According to LAK on r2SCAN geometries, an O atom (bonded to 1 In and 2 Ga; 3.06 Å from the defect) at an O vacancy (charge 0; the missing O was bonded to 3 In and 1 Ga; nearest metals In at 1.8 Å, In at 2.0 Å, In at 2.2 Å, Ga at 2.4 Å and Ga at 3.3 Å) in InGaZnO4 (amorphous) (remark: such values missed their lab check; a learned potential made the glass) has an electric quadrupole coupling constant C_Q of the O-17 nucleus of 4.88 MHz.